Simulation summary

Hf5Te8 [C2/m] by HSE12s => density of electronic states g(E) within roughly 0.4 eV on either side of the Fermi level 0.381 states/eV per atom
Rh₂Pd [No. 164], substitutional Ag on the Pd site, substituted fraction x = 1/9 by MACE-MPA-0 (machine-learned potential) => substitution energy E_sub 0.41 eV
Pd4NiAl5 [P4/mmm], (110) surface, 4.2 Å film by DFT-PBEsol => work function Φ 4.85 eV
CrIrNi [No. 11] by DFT-HSE06 => calculated band gap Eg 0.00 eV
Ga₇AlAs₈ [No. 8], neutral As vacancy (site 8 of 8), 48-atom host supercell, chemical potentials taken from the elemental phases by DFT-r2SCAN (remark: doubtful: it includes the strain energy of another functional's geometry) => energy of formation 3.72 eV
Ta₄Nb₂C₃ [No. 156], substitutional P on the C site (site 1 of 3), substituted fraction x = 1/12 by r2SCAN+SOC (remark: doubtful: it includes the strain energy of another functional's geometry) => substitution energy E_sub 2.16 eV
Au₇Ag₃ [No. 12] by PET-OMat-S (machine-learned potential) => formation energy -0.06 eV/atom
AuBi2As [R3m], Sn substituting for Bi (site 1 of 2), 25% Sn by r2SCAN+SOC => density of electronic states g(E) within roughly 0.4 eV on either side of the Fermi level 0.425 states/eV per atom